Calculated properties

crystal	space group	method	density [g/cm³]	energy above competing phases [meV/atom]	cohesive energy [eV/atom]
GaRb₂Sn₄Tl	Cc, monoclinic	r2SCAN meta-GGA	5.87	45	2.62